Q: What does HSE06+BSE give for ScGa3N4 (P-43m) (on the lattice of ScAl3N4)?
A: The refractive index at λ = 589 nm from the Bethe–Salpeter equation is 2.438.

Task: estimate the HSE06+BSE result for wurtzite magnesium telluride (applied [1-100]–[11-20] shear of +3.6%).
Answer: refractive index at λ = 589 nm from the Bethe–Salpeter equation 2.747